Formula; Symmetry; System; Method; Computed maximum gap around the Fermi energy [eV]; Computed HOMO-LUMO energy gap ΔEHL [eV]
MgSnGe2O6; R3, rhombohedral; -; HSE06; 4.256; 4.256
RbGaCr2O8; C2/m, monoclinic; -; r2SCAN; 2.663; 2.663
BaTiN2; P4/nmm, tetragonal; V_N (q = 0) defect (4-fold site), calculated in a cell of 32 atoms; HSE06; 0.438; 0.000
Mg3CdSn2O8; C2/m, monoclinic; Al_Sn defect, 1/4 substitution; AK13; 2.977; 0.187